Calculated properties

dimerized Si(100) slab (2×1 reconstruction, one terminal H per dimer atom), band of the antisymmetric C-H stretch of CH3 bonded to N (the lower in wavenumber of 2 such; 5 modes per cell) at the reacting site after the step Si-H* + HfCp(NMe2)3 → Si-Hf(C5H5)(NMe2)2* + HNMe2, cell area 1.2 nm² by r²SCAN+rVV10 (remark: not checked against measurements; the product may have lower forms) → infrared intensity (per cell, field normal to the surface) 42 km/mol
gaseous Mo(CO)4(PF3), name: tetracarbonyl(trifluorophosphine)molybdenum by G0W0@ωB97X-D3(BJ)//ωB97X-D3(BJ) (remark: not checked against measurements) → binding energy of occupied level 7 (counted from the highest, with levels of like energy grouped) 15.4 eV, binding energy of occupied level 8 (counted from the highest, with levels of like energy grouped) 15.6 eV, binding energy of occupied level 9 (counted from the highest, with levels of like energy grouped) 16.1 eV, binding energy of occupied level 10 (counted from the highest, with levels of like energy grouped) 16.1 eV, binding energy of occupied level 11 (counted from the highest, with levels of like energy grouped) 17.4 eV, binding energy of occupied level 12 (counted from the highest, with levels of like energy grouped) 18.4 eV
alpha-aluminum oxide in R3̄c, Mg_Al–Y_Al center, charge +1, spin 1, about C1 symmetry, nucleus: O with 3 Al at 1.88 to 2.13 Å, with the most spin by HSE06 → isotropic ¹⁷O hyperfine coupling a -25.6 MHz, axial ¹⁷O hyperfine coupling b (A∥ = a + 2b) -57.0 MHz, quadrupole coupling eQVzz/h of ¹⁷O -12.2 MHz, field-gradient asymmetry η 0.25, net spin on the atom (in its Voronoi cell) 0.735 electrons, net s spin on the atom (in its PAW sphere) 0.012 electrons
monoclinic HfO₂(001) hydroxylated to 7.6 bridged OH groups/nm², Cl atom (bonded to Al; accepting an H bond from O; one of 2 alike) of intact adsorbed AlCl3, 0.95 nm⁻² coverage by HSE06 ΔSCF on r²SCAN+rVV10 geometries (remark: its lab check passed, but had no case like this; at best metastable, as a reacted form is lower) → core-level Cl 2p3/2 binding energy (from the vacuum level of the adsorbate-free surface, calibrated to one measured line) 204.25 eV
a-SiO₂, surface OH number density = 4.1 per nm², etch step (*O)3SiF + HF(g) → (*O)2SiF2 + *OH (HF breaking the Si-O back bond), Si site with initial d(Si–F) = 1.59 Å and d(Si–O) = 1.60, 1.63, 1.63 Å, 1.45 nm² supercell by RPBE//r²SCAN+rVV10 (remark: not checked against measurements; one patch of a glass that a learned potential made; one site of one small amorphous model; the reference surface relaxed to a lower form; the surface is metastable, as it has a lower form) → adsorption energy before reaction (negative if bound) -0.29 eV
single cobalt atom substituted into the ruthenium lattice 4.6 Å beneath the (101̄0) face by r²SCAN+rVV10 on rescaled rev-vdW-DF2 geometries (remark: the same calculation in rev-vdW-DF2 missed its lab check on pure metals; its moment differs between functionals, so its structure may too; a lower magnetic state may have been missed) → substitution energy (Co taken from ferromagnetic solid Co, Ru returned to solid Ru) 0.44 eV
bare Cu₂O (111) substrate, F atom (bonded to Cu of the surface) of reacted HF (split into F (on Cu) and H (on O)), 0.81 nm⁻² coverage by r²SCAN ΔSCF on r²SCAN+rVV10 geometries (remark: its lab check passed, but had no case like this; another termination may be more stable; the surface is metastable, as it has a lower form; includes a rearrangement of the slab; other products may be lower) → core-level F 1s binding energy (from the vacuum level of the adsorbate-free surface, calibrated to one measured line) 688.00 eV
amorphous In-Zn oxide (In:Zn = 1:2), O atom (bonded to 1 In and 3 Zn; 2.88 Å from the defect) at interstitial H (charge +1; as a hydroxyl; nearest metals Zn at 2.3 Å, Zn at 2.5 Å, In at 2.7 Å, In at 2.7 Å and In at 2.7 Å) by r²SCAN (remark: such values missed their lab check; a learned potential made the glass) → quadrupole coupling C_Q of ¹⁷O 2.42 MHz, field-gradient asymmetry η 0.66